Calculated properties

[HSE06 on r²SCAN geometries] cubic Te1 Zn1 (space group F-43m), anti-phase boundary on the (112) plane, after sliding sideways from the ideal structure, mean of two inequivalent boundaries (remark: not checked against measurements): fault energy per unit area = 1389 mJ/m²